Calculated properties

Calculations on MoWO6 (P4mm) with PBEsol (remark: doubtful: the cell and its end members may not have kept one structure) yield an enthalpy of mixing ΔH_mix from the P4/nmm end members WO3 and MoO3 of 3.287 meV per atom.